Relaxed structures from a DFT study of the reaction O-SiH2Me* + O3 → O-SiHMe(OOOH)* (oxidant's insertion; following O-H* + SiH3Me → O-SiH2Me* + H2; the grafted Si is bonded to one O of the surface) on α-cristobalite SiO2(101) with 4.9 single silanols per nm²

They can include metastable forms and reference structures, such as a clean host or a free molecule. Learned potentials proposed many of the starting structures, and made any amorphous part.

A slab (CH20O67Si33), relaxed in r2SCAN+rVV10 with the first 40 atoms held:
121
Lattice="12.8567 0 0 -2.0524 12.6918 0 0 0 25" pbc="T T F"
H 7.08 2.814 6
H 3.353 5.987 6
H -0.375 9.16 6
H 8.755 12.333 6
H 1.73 0.184 6.474
H 10.859 3.357 6.474
H 7.132 6.53 6.474
H 3.405 9.703 6.474
O 5.86 1.102 7.332
O 2.133 4.275 7.332
O 11.262 7.448 7.332
O 7.535 10.621 7.332
Si 6.589 2.542 7.355
Si 2.862 5.715 7.355
Si -0.866 8.888 7.355
Si 8.264 12.061 7.355
Si 2.254 0.294 7.843
O 9.266 0.518 7.774
Si 11.383 3.467 7.843
O 5.539 3.691 7.774
Si 7.656 6.64 7.843
O 1.812 6.864 7.774
Si 3.929 9.813 7.843
O 10.942 10.037 7.774
O 0 2.816 7.898
O 9.129 5.989 7.898
O 5.402 9.162 7.898
O 1.675 12.335 7.898
Si 5.232 0.017 8.345
O 2.383 1.84 8.29
Si 1.505 3.19 8.345
O 11.512 5.013 8.29
Si 10.634 6.363 8.345
O 7.785 8.186 8.29
Si 6.907 9.536 8.345
O 4.058 11.358 8.29
O 7.806 2.577 8.414
O 4.078 5.75 8.414
O 0.351 8.923 8.414
O 9.48 12.096 8.414
Si 10.777 11.238 8.847
Si 9.109 1.72 8.854
O 10.408 2.677 8.863
Si 5.378 4.893 8.856
O 6.68 5.848 8.863
Si 1.65 8.064 8.852
O 2.951 9.022 8.865
O -0.773 12.189 8.867
O 5.225 0.629 9.839
O 1.526 3.835 9.821
O 10.672 7.013 9.818
O 6.926 10.183 9.823
O 1.455 7.482 10.346
O 10.542 10.651 10.331
O 8.948 1.151 10.359
O 5.198 4.333 10.361
O 9.238 5.318 11.209
O 5.473 8.511 11.223
Si 4.605 0.433 11.316
O 0.149 2.134 11.265
Si 0.886 3.577 11.275
Si 10.002 6.744 11.254
Si 6.269 9.92 11.268
O 1.761 11.713 11.377
O -0.161 4.761 11.618
O 8.963 7.931 11.59
O 5.254 11.122 11.635
O 3.611 1.654 11.66
Si 9.448 1.36 11.889
Si 5.691 4.546 11.892
Si 1.942 7.679 11.878
Si 11.06 10.821 11.851
O -0.329 10.169 12.009
O 10.921 0.755 12.137
O 7.165 3.931 12.117
O 3.417 7.069 12.102
O 9.543 2.923 12.278
O 5.813 6.113 12.272
O 2.057 9.242 12.268
O -1.64 12.375 12.257
O 5.817 0.47 12.389
Si 12.477 1.087 12.392
O 2.054 3.642 12.387
Si 8.711 4.301 12.364
O 11.16 6.77 12.384
Si 4.953 7.475 12.363
O 7.433 9.921 12.391
Si 1.183 10.593 12.39
Si -0.382 5.902 12.749
Si 8.747 9.047 12.744
Si 5.072 12.281 12.749
O 8.405 0.564 12.833
Si 3.37 2.792 12.797
O 0.897 6.89 12.83
O 10.023 10.04 12.819
O 4.652 3.777 12.859
O 8.929 5.021 13.812
O 5.128 8.189 13.82
O -0.134 1.724 13.868
O 1.286 11.168 13.892
H 0.781 1.729 14.188
O 2.984 2.144 14.224
H 9.821 4.952 14.179
O -0.747 5.22 14.182
H 6.013 8.153 14.205
O 8.429 8.319 14.163
O 4.786 11.625 14.217
H 8.714 7.403 14.262
H 4.799 10.665 14.295
H -0.273 4.425 14.442
H 3.634 1.612 14.718
H -1.279 9.732 15.026
H 3.488 12.681 15.014
H -1.577 11.465 15.164
Si 0.808 10.953 15.444
O 5.044 0.676 15.512
C -1 10.634 15.575
H 1.677 9.925 16.051
O 1.02 12.4 16.261
H -1.29 10.502 16.618
O 2.429 12.604 16.571

A slab (CH20O67Si33), relaxed in r2SCAN+rVV10 with the first 40 atoms held:
121
Lattice="12.8567 0 0 -2.0524 12.6918 0 0 0 25" pbc="T T F"
H 7.08 2.814 6
H 3.353 5.987 6
H -0.375 9.16 6
H 8.755 12.333 6
H 1.73 0.184 6.474
H 10.859 3.357 6.474
H 7.132 6.53 6.474
H 3.405 9.703 6.474
O 5.86 1.102 7.332
O 2.133 4.275 7.332
O 11.262 7.448 7.332
O 7.535 10.621 7.332
Si 6.589 2.542 7.355
Si 2.862 5.715 7.355
Si -0.866 8.888 7.355
Si 8.264 12.061 7.355
Si 2.254 0.294 7.843
O 9.266 0.518 7.774
Si 11.383 3.467 7.843
O 5.539 3.691 7.774
Si 7.656 6.64 7.843
O 1.812 6.864 7.774
Si 3.929 9.813 7.843
O 10.942 10.037 7.774
O 0 2.816 7.898
O 9.129 5.989 7.898
O 5.402 9.162 7.898
O 1.675 12.335 7.898
Si 5.232 0.017 8.345
O 2.383 1.84 8.29
Si 1.505 3.19 8.345
O 11.512 5.013 8.29
Si 10.634 6.363 8.345
O 7.785 8.186 8.29
Si 6.907 9.536 8.345
O 4.058 11.358 8.29
O 7.806 2.577 8.414
O 4.078 5.75 8.414
O 0.351 8.923 8.414
O 9.48 12.096 8.414
Si 10.775 11.238 8.848
Si 9.108 1.72 8.854
O 10.408 2.677 8.864
Si 5.378 4.893 8.855
O 6.68 5.848 8.863
Si 1.65 8.064 8.852
O 2.951 9.022 8.865
O -0.773 12.187 8.867
O 5.233 0.639 9.836
O 1.53 3.832 9.822
O 10.671 7.01 9.82
O 6.928 10.182 9.823
O 1.459 7.481 10.347
O 10.529 10.657 10.333
O 8.942 1.149 10.358
O 5.196 4.332 10.36
O 9.242 5.313 11.214
O 5.487 8.504 11.228
Si 4.609 0.425 11.308
O 0.15 2.125 11.256
Si 0.89 3.566 11.275
Si 10.007 6.739 11.258
Si 6.277 9.917 11.269
O 1.776 11.697 11.336
O -0.155 4.751 11.619
O 8.971 7.927 11.6
O 5.256 11.114 11.635
O 3.606 1.634 11.665
Si 9.445 1.353 11.887
Si 5.692 4.537 11.891
Si 1.944 7.676 11.88
Si 11.057 10.821 11.852
O -0.329 10.166 11.976
O 10.919 0.746 12.125
O 7.166 3.924 12.113
O 3.421 7.073 12.109
O 9.544 2.915 12.28
O 5.811 6.103 12.277
O 2.054 9.239 12.272
O -1.638 12.373 12.264
O 5.813 0.457 12.391
Si 12.473 1.083 12.387
O 2.056 3.626 12.388
Si 8.712 4.294 12.364
O 11.168 6.762 12.385
Si 4.96 7.47 12.368
O 7.444 9.927 12.388
Si 1.182 10.594 12.357
Si -0.375 5.891 12.749
Si 5.07 12.271 12.75
O 8.402 0.556 12.833
Si 3.372 2.776 12.8
O 0.902 6.884 12.832
Si 8.753 9.049 12.75
O 10.036 10.033 12.83
O 4.656 3.761 12.855
O 8.926 5.009 13.816
O 5.143 8.184 13.825
O -0.151 1.744 13.855
O 1.265 11.197 13.85
H 0.751 1.708 14.207
O 2.992 2.137 14.232
H 9.817 4.94 14.185
O -0.73 5.204 14.182
H 6.035 8.148 14.197
O 8.41 8.324 14.166
O 4.775 11.605 14.212
H 8.722 7.42 14.285
H 4.849 10.647 14.287
H -0.3 4.37 14.399
H 3.625 1.59 14.73
H 3.404 12.591 15.04
H -0.9 11.045 15.204
Si 0.574 10.997 15.323
H 0.958 8.593 15.515
O 4.976 0.565 15.58
C 1.233 9.469 16.109
H 2.322 9.5 16.173
O 0.869 12.387 16.208
O 2.286 12.439 16.553
H 0.833 9.335 17.116

A slab (CH20O67Si33), relaxed in r2SCAN+rVV10 with the first 40 atoms held:
121
Lattice="12.8567 0 0 -2.0524 12.6918 0 0 0 25" pbc="T T F"
H 7.08 2.814 6
H 3.353 5.987 6
H -0.375 9.16 6
H 8.755 12.333 6
H 1.73 0.184 6.474
H 10.859 3.357 6.474
H 7.132 6.53 6.474
H 3.405 9.703 6.474
O 5.86 1.102 7.332
O 2.133 4.275 7.332
O 11.262 7.448 7.332
O 7.535 10.621 7.332
Si 6.589 2.542 7.355
Si 2.862 5.715 7.355
Si -0.866 8.888 7.355
Si 8.264 12.061 7.355
Si 2.254 0.294 7.843
O 9.266 0.518 7.774
Si 11.383 3.467 7.843
O 5.539 3.691 7.774
Si 7.656 6.64 7.843
O 1.812 6.864 7.774
Si 3.929 9.813 7.843
O 10.942 10.037 7.774
O 0 2.816 7.898
O 9.129 5.989 7.898
O 5.402 9.162 7.898
O 1.675 12.335 7.898
Si 5.232 0.017 8.345
O 2.383 1.84 8.29
Si 1.505 3.19 8.345
O 11.512 5.013 8.29
Si 10.634 6.363 8.345
O 7.785 8.186 8.29
Si 6.907 9.536 8.345
O 4.058 11.358 8.29
O 7.806 2.577 8.414
O 4.078 5.75 8.414
O 0.351 8.923 8.414
O 9.48 12.096 8.414
Si 10.775 11.237 8.848
Si 9.108 1.72 8.854
O 10.408 2.677 8.863
Si 5.378 4.893 8.855
O 6.68 5.848 8.863
Si 1.65 8.064 8.852
O 2.951 9.022 8.865
O -0.773 12.187 8.867
O 5.233 0.638 9.836
O 1.529 3.832 9.822
O 10.671 7.01 9.82
O 6.928 10.183 9.822
O 1.46 7.482 10.347
O 10.529 10.656 10.333
O 8.944 1.149 10.358
O 5.197 4.332 10.36
O 9.239 5.317 11.215
O 5.486 8.506 11.228
Si 4.608 0.427 11.308
O 0.146 2.13 11.257
Si 0.888 3.569 11.275
Si 10.006 6.742 11.258
Si 6.276 9.919 11.268
O 1.772 11.701 11.339
O -0.155 4.756 11.618
O 8.971 7.932 11.599
O 5.255 11.116 11.634
O 3.607 1.638 11.662
Si 9.445 1.354 11.887
Si 5.691 4.539 11.892
Si 1.944 7.679 11.879
Si 11.057 10.822 11.851
O -0.33 10.167 11.978
O 10.918 0.748 12.129
O 7.165 3.926 12.115
O 3.421 7.076 12.111
O 9.543 2.917 12.277
O 5.811 6.105 12.277
O 2.054 9.243 12.271
O -1.638 12.376 12.258
O 5.811 0.458 12.391
Si 12.473 1.085 12.388
O 2.055 3.629 12.388
Si 8.711 4.296 12.365
O 11.166 6.763 12.386
Si 4.96 7.473 12.368
O 7.442 9.93 12.387
Si 1.18 10.596 12.358
Si -0.376 5.895 12.75
Si 8.752 9.052 12.75
Si 5.069 12.273 12.749
O 8.401 0.559 12.832
Si 3.371 2.779 12.799
O 0.901 6.888 12.832
O 10.034 10.038 12.831
O 4.654 3.764 12.855
O 8.927 5.008 13.817
O 5.145 8.187 13.824
O -0.146 1.741 13.857
O 1.262 11.197 13.853
H 0.758 1.71 14.203
O 2.989 2.137 14.229
H 9.819 4.939 14.185
O -0.73 5.208 14.183
H 6.038 8.152 14.194
O 8.408 8.328 14.165
O 4.776 11.607 14.211
H 8.723 7.425 14.287
H 4.843 10.648 14.286
H -0.287 4.385 14.411
H 3.621 1.592 14.728
H 3.412 12.59 15.043
H -0.915 11.087 15.19
Si 0.557 11.016 15.321
H 0.921 8.61 15.521
O 4.983 0.565 15.582
C 1.183 9.484 16.124
H 2.27 9.509 16.221
O 0.866 12.407 16.201
O 2.283 12.441 16.549
H 0.753 9.353 17.118

A slab (CH20O67Si33), relaxed in r2SCAN+rVV10 with the first 40 atoms held:
121
Lattice="12.8567 0 0 -2.0524 12.6918 0 0 0 25" pbc="T T F"
H 7.08 2.814 6
H 3.353 5.987 6
H -0.375 9.16 6
H 8.755 12.333 6
H 1.73 0.184 6.474
H 10.859 3.357 6.474
H 7.132 6.53 6.474
H 3.405 9.703 6.474
O 5.86 1.102 7.332
O 2.133 4.275 7.332
O 11.262 7.448 7.332
O 7.535 10.621 7.332
Si 6.589 2.542 7.355
Si 2.862 5.715 7.355
Si -0.866 8.888 7.355
Si 8.264 12.061 7.355
Si 2.254 0.294 7.843
O 9.266 0.518 7.774
Si 11.383 3.467 7.843
O 5.539 3.691 7.774
Si 7.656 6.64 7.843
O 1.812 6.864 7.774
Si 3.929 9.813 7.843
O 10.942 10.037 7.774
O 0 2.816 7.898
O 9.129 5.989 7.898
O 5.402 9.162 7.898
O 1.675 12.335 7.898
Si 5.232 0.017 8.345
O 2.383 1.84 8.29
Si 1.505 3.19 8.345
O 11.512 5.013 8.29
Si 10.634 6.363 8.345
O 7.785 8.186 8.29
Si 6.907 9.536 8.345
O 4.058 11.358 8.29
O 7.806 2.577 8.414
O 4.078 5.75 8.414
O 0.351 8.923 8.414
O 9.48 12.096 8.414
Si 10.777 11.238 8.846
Si 9.109 1.72 8.854
O 10.408 2.677 8.864
Si 5.378 4.893 8.856
O 6.681 5.848 8.863
Si 1.65 8.064 8.851
O 2.951 9.022 8.864
O -0.774 12.189 8.867
O 5.226 0.631 9.839
O 1.523 3.834 9.822
O 10.671 7.011 9.819
O 6.927 10.184 9.823
O 1.458 7.483 10.346
O 10.543 10.647 10.329
O 8.948 1.149 10.358
O 5.196 4.333 10.36
O 9.242 5.316 11.214
O 5.482 8.508 11.224
Si 4.607 0.433 11.315
O 0.149 2.138 11.274
Si 0.887 3.58 11.279
Si 10.005 6.743 11.257
Si 6.273 9.92 11.268
O 1.763 11.713 11.373
O -0.157 4.765 11.624
O 8.964 7.929 11.594
O 5.253 11.118 11.637
O 3.612 1.652 11.662
Si 11.065 10.819 11.847
Si 9.451 1.355 11.887
Si 5.695 4.542 11.89
Si 1.948 7.681 11.876
O -0.325 10.166 12.005
O 10.923 0.748 12.132
O 7.168 3.924 12.109
O 3.423 7.07 12.1
O -1.634 12.374 12.248
O 9.547 2.918 12.277
O 5.818 6.109 12.271
O 2.065 9.244 12.266
O 5.819 0.469 12.388
Si 12.479 1.082 12.393
O 2.058 3.645 12.387
Si 8.713 4.294 12.364
O 11.163 6.772 12.387
Si 4.959 7.472 12.363
O 7.437 9.925 12.389
Si 1.187 10.593 12.387
Si 8.75 9.05 12.745
Si 5.073 12.279 12.748
O 8.408 0.559 12.832
Si 3.372 2.792 12.798
Si -0.376 5.909 12.753
O 0.903 6.896 12.83
O 10.029 10.039 12.818
O 4.658 3.774 12.859
O 8.924 5.008 13.816
O 5.134 8.184 13.82
O -0.138 1.705 13.874
O 1.287 11.168 13.889
H 0.777 1.719 14.193
O 2.986 2.147 14.226
H 9.809 4.925 14.195
O -0.737 5.238 14.191
H 6.02 8.147 14.204
O 8.428 8.329 14.167
O 4.784 11.626 14.217
H 8.732 7.421 14.28
H 4.807 10.666 14.3
H -0.224 4.479 14.483
H 3.636 1.615 14.72
H -1.286 9.752 15.002
H 3.492 12.682 15.017
H -1.578 11.482 15.185
Si 0.807 10.957 15.441
O 5.048 0.678 15.516
C -1.001 10.639 15.572
H 1.676 9.93 16.051
O 1.021 12.405 16.256
H -1.287 10.482 16.613
O 2.429 12.606 16.571
